DFT results

Calculations on the (100) surface of V2HfMoO8 in Cmm2 (9.8 Å film) with HSE06 hybrid DFT (remark: doubtful) yield an E_vac − E_CBM of 5.9 eV.

With vdW-DF-cx, we obtain for HfTa2Rh3Zn6 in Cmm2 (remark: doubtful: it includes the strain energy of another functional's geometry) an E_f of -0.3 eV per atom.

Calculations on BaSr2Sc2O6 in I4/mmm with GGA-PBEsol yield a conduction-band effective mass of 1.07 m_0.

With MACE-MPA-0 (machine-learned potential), we obtain for Sb incorporated on the Si sublattice in FeSi2 (iron disilicide) in P4/mmm (sublattice concentration 1/36) an energy of substitution of 2.0 eV.

Calculations on Nb incorporated on the Hf sublattice (next to 4 Se and 2 Te) in Hf3ZrSe5Te3 in P1 (sublattice concentration 1/6) with PBEsol+DMFT yield a maximum long-time d-shell magnetic moment in the paramagnetic phase of 0.405 μB and a largest instantaneous d-shell moment m_inst of 1.748 μB.

Calculations on I incorporated on the Se sublattice (site 4 of 4) in In3Ga5Se4S4 in P3m1 (sublattice concentration 1/12) with vdW-DF-C09 yield a computed largest eigenvalue gap in the neighborhood of the Fermi level of 0.574 eV and a computed E_gap (HOMO-LUMO) of 0.000 eV.

With r2SCAN+D3(BJ), we obtain for Br incorporated on the S sublattice (next to 2 Sn and 1 Ti) in ZrTiSn2S8 in P2/m (sublattice concentration 1/16) an average DOS within approximately ±0.4 eV of the Fermi level of 0.152 states/eV per atom.

Calculations on SrScCuTe3 in Cmcm with GAM (remark: doubtful: it includes the strain energy of another functional's geometry) yield an E_f of -0.7 eV per atom.

With HSE06 hybrid DFT, we obtain for a neutral missing Pt atom (next to 2 Mn, 8 Pt and 2 Y) in YMnPt6 in P4/mmm (supercell of 32 atoms) (remark: doubtful) a total spin magnetic moment of the cell of 20.36 μB.

Calculations on K4InCl5 in I4/m with r2SCAN meta-GGA yield a V/N of 31 Å³ per atom.

With r2SCAN+rVV10, we obtain for a neutral missing Ir atom in IrNi5 in Amm2 (36-atom supercell, Ni-rich conditions) a defect formation enthalpy ΔH_f of 1.7 eV.

Calculations on Sn4Cd2Te5S in Cmmm with HSE06 hybrid DFT (remark: doubtful: the cell and its end members may not have kept one structure) yield an energy relative to the composition-weighted average of Sn2CdS3 and Sn2CdTe3 in their I4/mmm forms of 20.05 meV per atom.

With r2SCAN meta-GGA, we obtain for neutral antisite Sc on the Ru sublattice in Sc3Ru2Ni in P4/mmm (supercell of 24 atoms) (remark: doubtful) an average DOS within approximately ±0.4 eV of the Fermi level of 0.466 states/eV per atom.

With r2SCAN+D3(BJ)-ATM, we obtain for a neutral Zn vacancy (8-fold site) in La3Ag5Zn6 in C2/m (28-atom cell, from the pure elements) (remark: doubtful: it includes the strain energy of another functional's geometry) a defect formation enthalpy ΔH_f of 1.2 eV.

Calculations on neutral O at an interstitial site in YNi3Zn2 in Cmmm (supercell size: 36 atoms, reference: pure elements) with r2SCAN meta-GGA yield a defect formation enthalpy ΔH_f of -1.6 eV.

Calculations on Hf incorporated on the Ba sublattice in BaLaTi2O5 in P4/mmm (sublattice concentration 1/4) with r2SCAN meta-GGA yield an energy of substitution of 4.3 eV.